Computed values

C on O's site next to Mg on Al's site in alpha-Al2O3 [R-3c] (charge 0, spin 1/2, about C1 symmetry, nucleus: Al with 5 O at 1.85 to 1.98 Å and 1 C at 2.05 Å, 2.05 Å from the atom with the most spin) was studied in DD-PBE0 on HSE06 geometries, where its quadrupole coupling eQVzz/h of ²⁷Al equals -5.04 MHz and its net spin on the atom (in its Voronoi cell) equals 0.033 electrons. Within PBEsol on HSE06 geometries, a Zr-on-Al substitution neighboring a B-on-Al substitution in w-AlN (charge 0, spin 1/2, about C1 symmetry, nucleus: Al with 4 N at 1.87 to 1.94 Å, 2.89 Å from the atom with the most spin) is found to have a quadrupole coupling eQVzz/h of ²⁷Al of -4.39 MHz and a net spin on the atom (in its Voronoi cell) of 0.061 electrons.